DFT results

1. Ti3B (P21/m): r²SCAN net magnetic moment μ 0.00 Bohr magnetons per atom
2. Ba2GaSe3 (C2/m): r²SCAN net magnetic moment μ 0.00 Bohr magnetons per atom
3. Zn2TiMoN4 (P63/mmc): r²SCAN net magnetic moment μ 0.00 Bohr magnetons per atom
4. In2W2O5 (C2/m): r²SCAN net magnetic moment μ 0.02 Bohr magnetons per atom